(10$\bar{1}$0)-oriented FeSc$_6$Se$_2$ surface [P$\bar{6}$2m], slab thickness = 19.0 Å by HISS => work function Φ 3.0 eV
rhombohedral As$_2$Te$_3$, sheet, 1L by PBEsol+D3 => calculated minimum vertical band gap 0.690 eV [lab value: bulk As2Te3 (C2/m): band gap 1.0 eV (298 K)]
Ba2PtSi [R3m], (11-20) surface, 4.3 Å film by PBEsol => work function Φ 2.5 eV
(010)-oriented ordered Rb$_{0.5}$K$_{0.5}$C surface [Pnma], slab thickness = 5.7 Å by PET-MAD-S 1.6 (machine-learned potential) => surface energy per unit area 0.3 J/m^2